First-principles data

At the harmonic transition-state theory on optB88-vdW//rev-vdW-DF2 level, Mo3Si(110), Si-terminated: cyclo[CCCHCHCHCH]* → CCHCHCHCHC* (remark: the same calculation in rev-vdW-DF2 missed its lab check on barriers) shows a log10 of the forward rate constant in s⁻¹ at 200 °C of -2.1, a log10 of the forward rate constant in s⁻¹ at 300 °C of 0.7, a log10 of the forward rate constant in s⁻¹ at 400 °C of 2.6 and a log10 k_r (s⁻¹) for the reverse reaction at 300 °C of 6.1.
According to RPBE//r²SCAN+rVV10, the removal of one surface atom as PtI4(g) on initially bare Pt(111), after adsorbing 5.0 I per nm² (0.80 nm² cell) (remark: not checked against measurements; an upper bound; r2SCAN+rVV10's magnetism here may be an artefact) has an E_rem, lowest value among the sites found, any ligands sourced from the surface of 4.85 eV.
At the RPBE ΔSCF on r²SCAN+rVV10 geometries level, a C atom (bonded to 3 H and C; one of 2 alike) of intact adsorbed HNEt2 on bare NiSi (010) substrate (Pnma axes, b < a, c) (adsorbate coverage of 0.89 per nm²) (remark: not checked against measurements; the thin slab distorts; the surface is metastable, as it has a lower form; the hole is probably overscreened in this small cell) shows a core-level C 1s binding-energy shift (relative to C bonded to 3 H and C in gaseous HNEt2, after adding the adsorbate-free surface's work function) of -0.52 eV.
At the rev-vdW-DF2 level, Al(CH3)2Cl* dissociation to Al(CH3)Cl* + CH3* on the Al termination of θ-CuAl2(001) at a precoverage of 21.9 Cu atoms nm⁻² (A = 1.46 nm²) (remark: this method missed its lab check on clean surfaces' barriers; the layer has a lower arrangement that the search missed; the barrier may be too high, as the path starts above the reactants' lowest state; the surface itself rearranges; counts from the reactant's rearranged layer; the top may be too high, as its layer is in a higher form than the reactant's; the layer is metastable) shows a transition-state energy relative to the gas-phase reactant of -0.97 eV and a ΔE_TS relative to the clean surface (gas-phase reference for both) of 0.01 eV.
According to LDA, polar o-Hf0.5Zr0.5O2 with 6.25% of the cations replaced by Ti (on a (001) polar-phase template at +3% epitaxial strain, in its own energetically favored orientation, one Hf15Zr15Ti2O64 quasirandom configuration) (remark: not checked against measurements) has a ΔE relative to the polar Pca2_1 film of -19.3 meV per formula unit.
At the HSE06 level, a vacancy of B next to interstitial H in h-BN (P63/mmc) (at the measured lattice, charge -2, C1 symmetry) (remark: the structure may be metastable in r2SCAN) shows a H-N bond distance at the defect site of 1.052 angstrom and a d(H···N) from the defect H to the closest acceptor it faces of 1.677 angstrom.
According to RPBE, titanium (P6_3/mmc, No. 194) ((10-10)[-12-10] shear loading, all other σ_ij = 0) (remark: in r2SCAN the structure is unstable, or nearly so, even before it's strained; sensitive to the electronic smearing) has a Cauchy shear stress τ under 1.4% shear deformation of 0.63 GPa, a Cauchy shear stress τ under 3.5% shear deformation of 1.52 GPa, a Cauchy shear stress τ under 7% shear deformation of 2.79 GPa, a Cauchy shear stress τ under 8.8% shear deformation of 3.15 GPa, a Cauchy shear stress τ under 10.5% shear deformation of 3.17 GPa and a Cauchy shear stress τ under 11.4% shear deformation of 3.12 GPa.
According to HSE06 on r²SCAN geometries, an H atom (of a hydroxyl; nearest O at 0.974 and 2.06 Å; its O has Zn at 1.95 Å (which has 3 O), In at 2.13 Å (4 O)) at an O vacancy holding two H (charge +2; as one H on metal and a hydroxyl; the missing O was bonded to 2 In and 1 Ga; nearest metals Ga at 1.7 Å, In at 2.0 Å, In at 2.3 Å, In at 3.6 Å and Zn at 4.6 Å) in amorphous InGaZnO4 of low density (4.75 g/cm³) (remark: such values missed their lab check, which had only other elements; a learned potential made the glass) has a ²H quadrupolar coupling constant (C_Q) of 0.271 MHz and a η (EFG) of 0.07.
At the PBEsol level, Zn-doped tetragonal (P42/nmc) ZrO2 with Zn on 3.12% of cation sites and compensating vacancies on 1.56% of O sites (on a (111) polar-phase template at -2% epitaxial strain, in its own energetically favored orientation, one Zr31ZnO63 quasirandom configuration) (remark: the same calculation in r2SCAN+rVV10 missed its lab check) shows a mean static dielectric constant at fixed strain of 46.0, an out-of-plane static permittivity at fixed strain, fourfold axis about 55° from the film normal of 59.9, a lowest principal clamped static permittivity ε^S of 20.2, an intermediate principal static dielectric constant (strain-clamped) of 42.0 and a greatest principal value of the static relative permittivity tensor at zero strain change of 75.7.
At the r²SCAN+rVV10 level, Hf_W with an adjacent Se vacancy in freestanding single-layer 2H-WSe2 (remark: such values missed their lab check) shows a (0/+1) level relative to the valence band maximum of -0.24 eV, a (0/+1) level's depth below the conduction band minimum of 1.94 eV, an ε(+1/0) − E_vac of -5.58 eV, a (-1/0) level relative to the valence band maximum of 0.52 eV, a (-1/0) level's depth below the conduction band minimum of 1.18 eV and an ε(0/-1) − E_vac of -4.82 eV.
According to DD-PBE0 on r²SCAN geometries, an interstitial Ru atom in phosphosilicate glass with P/Si ratio 1/8 (charge state +1, E_F at midgap, averaged over the lowest-energy site of each cell) (remark: not checked against measurements; the glass is a bond-switching model) has a solution energy (atomic Ru reference) of -2.29 eV.
According to r2SCAN, a Ga atom (bonded to 5 O at 1.87 to 2.07 Å) in amorphous indium-gallium oxide (1:5 In:Ga) (defect-free, melt-quenched sample 1) (remark: such values missed their lab check; a learned potential made the glass) has a NQCC C_Q for Ga-71 of 12.2 MHz and a η (EFG) of 0.41.
At the transition-state theory on r²SCAN+rVV10 level, the reaction MoO2Cl2 → MoO2Cl2* (between the inhibitors) at a full inhibitor layer of pivalic acid (bound by tBuCOOH → C5H9O2* + ½ H2; 3.9 per nm²), less one molecule per cell, on clean TiN(100) surface (1.78 nm² periodic slab, gas held at 10 Pa) (remark: not checked against measurements; from a constrained structure, not a true saddle; the top may be a constrained point on the way into the layer; with estimated vibrations) shows a log10 of the rate constant of the reverse reaction in s⁻¹ at 400 °C of -5.4 and a log10 γ (γ = reaction probability per collision) at 400 °C of -2.0.
At the HSE06-D3(BJ)//r²SCAN+rVV10 level, the reaction Mo(CO)6 → Mo(CO)5* + CO at a full inhibitor layer of benzotriazole (bound by benzotriazole + NH2* → C6H4N3* + NH3; 3.4 per nm²), less one molecule per cell, on NH2/NH-terminated amorphous Si3N4 (4.3 NH2/nm², 4.3 NH/nm²) (supercell area of 1.16 nm²) (remark: not checked against measurements; its edge-sharing tetrahedra may be unusually reactive; one patch of a glass that a learned potential made; the slab has a lower form) shows an apparent barrier (transition state vs. separated reactants) of 0.90 eV, an E_TS − E_IS, with the adsorbed state as initial state (IS) of 1.64 eV, a shift of the transition-state energy by the inhibitor, inhibited less uninhibited surface, each at its best site of 0.41 eV, an adsorbed-product state energy with respect to the isolated reactants of 0.54 eV and a ΔE_r for non-interacting reactants going to non-interacting products of 0.16 eV.
At the ωB97M-V//r²SCAN+rVV10 level, the reaction Hf(hfac)2* + F* + Hhfac(g) → Hf(hfac)3* + HF(g) at a top Hf atom (originally bonded to 6 F) on non-crystalline HfOF2 (cell area 1.39 nm²) (remark: not checked against measurements; a state may be metastable; crowded by its periodic images; one site of one small amorphous model) shows a ΔE of ligand uptake of -0.08 eV.
At the HSE06 on r²SCAN geometries level, an O vacancy (charge +1; the missing O was bonded to 1 In and 4 Zn; nearest metals Zn at 2.0 Å, Zn at 2.0 Å, Zn at 2.0 Å, In at 2.5 Å and Zn at 2.7 Å) in amorphous indium-zinc oxide (1:5 In:Zn) (remark: not checked against measurements; a learned potential made the glass; it may ionize in a larger cell; this form is never the stable one in HSE06) shows an overall ESR hyperfine broadening from In, Ga and H nuclei (standard deviation σ) of 13.7 mT, an overall ESR hyperfine broadening from In, Ga and H nuclei (standard deviation σ, single dominant nucleus excluded) of 7.8 mT and a fractional spin participation ratio in a supercell of approximately 150 atoms of 0.087.